Simulation summary

crystal  space group  theory  result
Ca₃GeS  Pm-3m  MACE-MPA-0 (machine-learned potential)  energy relative to the Imma structure 156.2 meV/atom
MgY₄P₄O  P-43m  PBEsol  volume 21 Å³/atom